1. Fe6Ga in R-3m, (0001) surface, 11.4 Å film: HSE06 hybrid DFT (remark: doubtful: the cells may be in different spin or electronic states, so their differences needn't come from the stated change) work function 3.62 eV
2. TiRh, film with its surfaces parallel to the (001) planes, with a thickness of about 8 Å: vdW-DF3-opt1 work function 4.59 eV
3. Pt2Ag3 in No. 139, (101) surface, 8.3 Å slab: HSE06 hybrid DFT work function 4.63 eV
4. In3Ga2Te5 in No. 12, (100) surface, 10.9 Å slab: DFT (PBEsol) work function 4.40 eV